| formula | space group | theory | remark | calculated bandgap [eV] |
|---|---|---|---|---|
| PuAc3K4S8 | R-3m | HSE06 hybrid DFT | - | 2.84 |
| BiAg2Na4P | Amm2 | HSE06 hybrid DFT | - | 1.09 |
| CdCaLi2Cl6 | R3 | HSE06 hybrid DFT | - | 5.73 |
| C6H8CuIN2 | P21/c | r2SCAN+rVV10 | - | 1.68 |
| Au3Ba6Ge | P21/m | r2SCAN meta-GGA | - | 0.00 |
| YTlRb2Cl6 | P21/c | HSE06 hybrid DFT | - | 5.28 |
| Y2ZnTe | Cmcm | r2SCAN+rVV10 | - | 0.00 |
| Ru2Ag2O7 | C2/m | HSE06 hybrid DFT | - | 1.51 |
| CrMnNa2Se4 | P2/m | HSE06 hybrid DFT | - | 0.00 |
| ScAuSi | P-6m2 | r2SCAN meta-GGA | - | 0.00 |
| InNaAs2O7 | C2/c | HSE06 hybrid DFT | - | 4.63 |
| ordered TlI0.4Cl0.6 | C2/m | HSE06 hybrid DFT | - | 2.71 |
| ZrLa2N2S2 | I4/mmm | HSE06 hybrid DFT | - | 1.65 |
| elpasolite GaKRb2F6 | - | HSE06 hybrid DFT | - | 8.46 |
| Rb3U2HfTe6 | C2/m | r2SCAN+rVV10 | - | 0.00 |
| SmCsO2 | P63/mmc | GW (G0W0@r2SCAN) | 4f levels left out | 4.88 |